DFT results

tetragonal BaSrAu4O4 (space group I-4m2) was studied in PBEsol (remark: doubtful: the cell and its end members may not have kept one structure), where its enthalpy of mixing ΔH_mix from the I41/amd end members BaAu2O2 and SrAu2O2 equals 3.706 meV atom⁻¹.